D024 TiPt<sub>3</sub> (P6<sub>3</sub>/mmc, No. 194)
functional: LAK
density of states within about 0.4 eV of the Fermi energy: 0.466 states/eV per atom

HfNbNiGe2 (C2/m)
functional: TM
density of states within about 0.4 eV of the Fermi energy: 0.504 states/eV per atom

NbCo<sub>4</sub>Al (F-43m, No. 216), Ge at the Al position, 1 in every 4 substituted
functional: MS0
density of states within about 0.4 eV of the Fermi energy: 0.600 states/eV per atom
degree of spin polarisation around E<sub>F</sub>: 12.67 %
total spin moment per cell: 16.5 μ_B
largest atomic spin magnetic moment: 1.163 μ_B

Ru5Pt4 (I4/mmm)
functional: hybrid DFT (HSE06)
density of states within about 0.4 eV of the Fermi energy: 0.649 states/eV per atom

Mo3Cr2N5 (P-6m2)
functional: DFT (LDA)
density of states within about 0.4 eV of the Fermi energy: 0.643 states/eV per atom

IrZnIn<sub>2</sub> (P6<sub>3</sub>/mmc, No. 194), neutral In-site vacancy, 32 atoms per supercell
functional: AM05
density of states within about 0.4 eV of the Fermi energy: 0.319 states/eV per atom

Mg<sub>2</sub>LaPd (Cmcm, No. 63), Pb at the Mg position, 1 in every 12 substituted
functional: DFT-PBEsol
density of states within about 0.4 eV of the Fermi energy: 0.559 states/eV per atom

B1 indium monoarsenide, Si at the In position, x_Si = 12.5%
functional: hybrid DFT (HSE06)
density of states within about 0.4 eV of the Fermi energy: 0.390 states/eV per atom

Ca<sub>2</sub>TaIr<sub>4</sub>Si<sub>3</sub> (P-4m2, No. 115)
functional: vdW-DF-cx
density of states within about 0.4 eV of the Fermi energy: 0.515 states/eV per atom

γ-Ti3O5 (C2/c), F substituting for O (site 1 of 3), 1 in 20
functional: hybrid DFT (HSE06)
remark: doubtful: the average over energy may be far from the value at the Fermi level itself, and can even change the other way
density of states within about 0.4 eV of the Fermi energy: 0.285 states/eV per atom

Ga3S4 (I41/amd)
functional: hybrid DFT (HSE06)
density of states within about 0.4 eV of the Fermi energy: 0.232 states/eV per atom

Rh<sub>2</sub>Ni<sub>5</sub>Al<sub>7</sub> (P2/m, No. 10), neutral Al-site vacancy (site 1 of 4), 28 atoms per supercell
functional: DFT (r2SCAN)
density of states within about 0.4 eV of the Fermi energy: 0.467 states/eV per atom